Q: What does HSE06 give for Ag16 Al1 B7 Ga8 Se32 in I-4?
A: The theoretical SOC-corrected band gap is 1.84 eV, the ρ_calc is 5.69 g/cc and the energy relative to competing phases is 23 meV/atom.

Q: What does r²SCANh give for Bi23Ge2AsO40 in P1?
A: The theoretical SOC-corrected band gap is 3.30 eV, the ρ_calc is 8.97 g/cc and the energy relative to competing phases is 5 meV/atom.

Task: estimate the HSE06 result for Bi15 Er1 Nb16 O64 in P1 (remark: 4f levels left out).
Answer: theoretical SOC-corrected band gap 3.75 eV

Q: What does HSEsol give for Bi12Sc11InO48 in C2?
A: The theoretical SOC-corrected band gap is 2.83 eV, the ρ_calc is 7.32 g/cc and the energy relative to competing phases is 34 meV/atom.

Q: What does r²SCANh give for Al15 As1 Mg24 N32 in P1?
A: The theoretical SOC-corrected band gap is 3.09 eV, the ρ_calc is 3.20 g/cc and the energy relative to competing phases is 138 meV/atom.

Q: What does HSE06 give for Al16 O48 Sb15 Tl1 in R3?
A: The theoretical SOC-corrected band gap is 2.52 eV.

Task: estimate the r²SCANh result for Ca8 O38 Sb1 Ta11 in P2.
Answer: theoretical SOC-corrected band gap 4.35 eV, ρ_calc 6.39 g/cc and energy relative to competing phases 118 meV/atom

Q: What does HSEsol give for Ga16 Hg1 Mg7 Se16 Te16 in C2?
A: The theoretical SOC-corrected band gap is 2.00 eV, the ρ_calc is 5.05 g/cc and the energy relative to competing phases is 33 meV/atom.

Q: What does HSE06 give for Cu16 N32 Nb1 P15 in I-4?
A: The theoretical SOC-corrected band gap is 2.86 eV, the ρ_calc is 5.36 g/cc and the energy relative to competing phases is 23 meV/atom.

Q: What does r²SCANh give for B16 Cd1 Co7 O32 in C2?
A: The theoretical SOC-corrected band gap is 3.19 eV, the ρ_calc is 4.51 g/cc and the energy relative to competing phases is 57 meV/atom.

Q: What does r²SCANh give for Ag7 B8 In1 O32 Zn16 in I-42m?
A: The theoretical SOC-corrected band gap is 1.28 eV, the ρ_calc is 6.27 g/cc and the energy relative to competing phases is 115 meV/atom.

Q: What does HSE06 give for Ag8 Ba16 Ga1 O32 Sc7 in I4/mmm?
A: The theoretical SOC-corrected band gap is 3.14 eV.

Q: What does r²SCANh give for Mg17 Pb1 S18 Se18 Zn18 in P3m1?
A: The theoretical SOC-corrected band gap is 2.47 eV, the ρ_calc is 3.80 g/cc and the energy relative to competing phases is 39 meV/atom.

Task: estimate the r²SCANh result for Ag8 La7 O16 Y1 in P-1.
Answer: theoretical SOC-corrected band gap 3.94 eV, ρ_calc 5.96 g/cc and energy relative to competing phases 6 meV/atom

Task: estimate the r²SCAN's bands with HSE06's correction to the gap (with spin-orbit coupling) result for Ag1 Al1 Cd2 Te4 in I-42m (temperature: 300, carriers: electrons, doping: 19).
Answer: theoretical SOC-corrected band gap 1.57 eV

Task: estimate the HSE06 result for B1 C36 Ga11 N12 Si36 in Cm.
Answer: theoretical SOC-corrected band gap 3.63 eV